First-principles data

A Hf atom (bonded to 4 N, and to O of the surface) of intact adsorbed Hf(NEtMe)4 on SiO2 (amorphous, dried, strained and exposed Si, free OH: 1.4/nm²) (0.69 nm⁻² coverage) was studied in PBEsol ΔSCF on r2SCAN+rVV10 geometries (remark: not checked against measurements; one small patch, and a learned potential made the glass; the surface is metastable, as it has a lower form; at best metastable, as a reacted form is lower; less sure for a transition metal in a compound), where its core-level Hf 4f7/2 binding-energy shift (relative to Hf bonded to 4 N in gaseous Hf(NEtMe)4) equals 1.36 eV.

A surface Hf atom (bonded to 6 O, and to F of the adsorbate; 1.0 Å below the adsorbate-free surface's top heavy atom; one of 3 alike) beside reacted NF3 (split into NO (with O from the slab, with no bond to the surface) and 3 × F (on Hf)) on clean monoclinic HfO2(-111) surface (0.76 nm⁻² coverage) was studied in PBEsol ΔSCF on r2SCAN+rVV10 geometries (remark: its lab check passed, but had no case like this; other products may be lower; less sure for a transition metal in a compound), where its core-level Hf 4f7/2 binding-energy shift (relative to the substrate's own line) equals 0.17 eV.

Within r2SCAN ΔSCF on r2SCAN+rVV10 geometries, a Hf atom (in C11H22HfN3; bonded to 3 N and C, and to Ru and Al of the surface) of reacted HfCp(NMe2)3 (split into C11H22HfN3 (on Al and Ru) and H (on Ru)) on bare RuAl(110) (coverage 1.00 per nm²) (remark: not checked against measurements; other products may be lower; less sure for a transition metal in a compound) is found to have a core-level Hf 4f7/2 binding-energy shift (relative to Hf bonded to 3 N and 5 C in gaseous HfCp(NMe2)3, after adding the adsorbate-free surface's work function) of -0.48 eV, an initial-state part of the Hf 4f7/2 shift (relative to Hf bonded to 3 N and 5 C in gaseous HfCp(NMe2)3, after adding the adsorbate-free surface's work function) of 1.47 eV and a final-state (screening) part of the Hf 4f7/2 shift (relative to Hf bonded to 3 N and 5 C in gaseous HfCp(NMe2)3, after adding the adsorbate-free surface's work function) of -1.95 eV.

A Hf atom (in C6H18HfN3; bonded to 3 N, and to 3 Rh of the surface) of the adsorbed product of the step Hf(NMe2)4 → Hf(NMe2)3* + NMe2* on bare (111)-oriented rhodium surface (1.01 nm⁻² coverage) was studied in r2SCAN ΔSCF on r2SCAN+rVV10 geometries (remark: not checked against measurements; the product may have lower forms; less sure for a transition metal in a compound), where its core-level Hf 4f7/2 binding-energy shift (relative to Hf bonded to 4 N in gaseous Hf(NMe2)4, after adding the adsorbate-free surface's work function) equals -0.08 eV, its initial-state part of the Hf 4f7/2 shift (relative to Hf bonded to 4 N in gaseous Hf(NMe2)4, after adding the adsorbate-free surface's work function) equals 2.29 eV and its final-state (screening) part of the Hf 4f7/2 shift (relative to Hf bonded to 4 N in gaseous Hf(NMe2)4, after adding the adsorbate-free surface's work function) equals -2.37 eV.

A Hf atom (in Cl2Hf; bonded to 2 Cl, and to 4 O of the surface) of the adsorbed product of the step HfCl3* → HfCl2* + Cl* (earlier: HfCl4 dissociates at its bond to Cl) on pristine α-Al2O3(0001) (0.73 nm⁻² coverage) was studied in HSE06 ΔSCF on r2SCAN+rVV10 geometries (remark: not checked against measurements; the product may have lower forms; less sure for a transition metal in a compound), where its core-level Hf 4f7/2 binding-energy shift (relative to Hf bonded to 4 Cl in gaseous HfCl4) equals -1.73 eV.

Within r2SCAN ΔSCF on r2SCAN+rVV10 geometries, a Hf atom (in Cl3Hf; bonded to 3 Cl, and to 4 Si and 3 Co of the surface) of reacted HfCl4 (split into Cl3Hf (on Co and Si) and Cl (on Co and Si)) on bare CoSi2(111), ending in a Si-Co-Si trilayer (coverage 0.91 per nm²) (remark: not checked against measurements; other products may be lower; less sure for a transition metal in a compound) is found to have a core-level Hf 4f7/2 binding-energy shift (relative to Hf bonded to 4 Cl in gaseous HfCl4, after adding the adsorbate-free surface's work function) of -3.34 eV, an initial-state part of the Hf 4f7/2 shift (relative to Hf bonded to 4 Cl in gaseous HfCl4, after adding the adsorbate-free surface's work function) of -0.24 eV and a final-state (screening) part of the Hf 4f7/2 shift (relative to Hf bonded to 4 Cl in gaseous HfCl4, after adding the adsorbate-free surface's work function) of -3.10 eV.

Within r2SCAN ΔSCF on r2SCAN+rVV10 geometries, a Hf atom (in Cl3Hf; bonded to 3 Cl, and to Si of the surface) of the adsorbed product of the step Si-H* + HfCl4 → Si-HfCl3* + HCl on (0001)-oriented 4H-SiC with all top-layer Si atoms capped 1:1 by H (1.02 nm⁻² coverage) (remark: not checked against measurements; the product may have lower forms; less sure for a transition metal in a compound) is found to have a core-level Hf 4f7/2 binding-energy shift (relative to Hf bonded to 4 Cl in gaseous HfCl4) of -1.99 eV, an initial-state part of the Hf 4f7/2 shift (relative to Hf bonded to 4 Cl in gaseous HfCl4) of -0.24 eV and a final-state (screening) part of the Hf 4f7/2 shift (relative to Hf bonded to 4 Cl in gaseous HfCl4) of -1.75 eV.

Within HSE06 ΔSCF on r2SCAN+rVV10 geometries, a Hf atom (bonded to 4 N, and to O of the surface) of intact adsorbed Hf(NMe2)4 on bare MgO(100) surface (0.71 nm⁻² coverage) (remark: not checked against measurements; less sure for a transition metal in a compound) is found to have a core-level Hf 4f7/2 binding-energy shift (relative to Hf bonded to 4 N in gaseous Hf(NMe2)4) of -0.14 eV.

Within PBEsol ΔSCF on r2SCAN+rVV10 geometries, a Hf atom (in Br3Hf; bonded to 3 Br, and to 2 N of the surface) of reacted HfBr4 (split into Br3Hf (on N) and Br (on Si)) on a-Si3N4 surface at coverages of 4.3 nm⁻² for NH2 and 4.3 nm⁻² for NH (0.86 nm⁻² coverage) (remark: not checked against measurements; one small patch, and a learned potential made the glass; the surface is metastable, as it has a lower form; other products may be lower; less sure, as electrons probably drifted into a level that the hole pulls down; less sure for a transition metal in a compound) is found to have a core-level Hf 4f7/2 binding-energy shift (relative to Hf bonded to 4 Br in gaseous HfBr4) of -2.89 eV.

A Hf atom (in C8H23HfN4; bonded to 4 N) of reacted Hf(NMe2)4 (split into C8H23HfN4 (on W) and H (on W)) on bare W(110) (coverage 0.88 per nm²) was studied in PBEsol ΔSCF on r2SCAN+rVV10 geometries (remark: not checked against measurements; other products may be lower; less sure for a transition metal in a compound), where its core-level Hf 4f7/2 binding-energy shift (relative to Hf bonded to 4 N in gaseous Hf(NMe2)4, after adding the adsorbate-free surface's work function) equals -0.06 eV.

A Hf atom (in Cl3Hf; bonded to 3 Cl, and to 3 N of the surface) of the adsorbed product of the step N-H* + HfCl4 → N-HfCl3* + HCl on TiN(111) with a full NH adlayer extending the nitrogen sublattice (1.08 nm⁻² coverage) was studied in r2SCAN ΔSCF on r2SCAN+rVV10 geometries (remark: not checked against measurements; an idealized termination; the product may have lower forms; less sure for a transition metal in a compound), where its core-level Hf 4f7/2 binding-energy shift (relative to Hf bonded to 4 Cl in gaseous HfCl4, after adding the adsorbate-free surface's work function) equals -5.62 eV, its initial-state part of the Hf 4f7/2 shift (relative to Hf bonded to 4 Cl in gaseous HfCl4, after adding the adsorbate-free surface's work function) equals -3.22 eV and its final-state (screening) part of the Hf 4f7/2 shift (relative to Hf bonded to 4 Cl in gaseous HfCl4, after adding the adsorbate-free surface's work function) equals -2.40 eV.

A Hf atom (bonded to 4 I, and to 4 Mo of the surface) of intact adsorbed HfI4 on bare Mo(110) (coverage 0.89 per nm²) was studied in PBEsol ΔSCF on r2SCAN+rVV10 geometries (remark: not checked against measurements; partly dissociated, with a bond stretched by over 18%; less sure for a transition metal in a compound), where its core-level Hf 4f7/2 binding-energy shift (relative to Hf bonded to 4 I in gaseous HfI4, after adding the adsorbate-free surface's work function) equals -3.21 eV.